Calculated properties

HSE06 gives a Ga substitutional on Mg in ordered Mg0.5Zn0.5O (space group Pmc21, orthorhombic) (an ordered alloy) a dNN(Ga–O) at q = +1 of 1.86 Å and a Ga off-site displacement, q = +1 of 0.01 Å.